Computed values

According to RPBE ΔSCF on r2SCAN+rVV10 geometries, a surface Ni atom (bonded to 4 Si, and to N of the adsorbate; 0.4 Å above the adsorbate-free surface's top heavy atom) beside reacted N2O (split into N2 (on Ni) and O (on Si)) on bare NiSi(010), in the setting Pnma, whose b is the shortest axis (coverage 0.89 per nm²) (remark: its lab check passed, but had no case like this; the thin slab distorts; the surface is metastable, as it has a lower form; other products may be lower) has a Ni 2p3/2 binding energy shift relative to the substrate peak of -0.60 eV.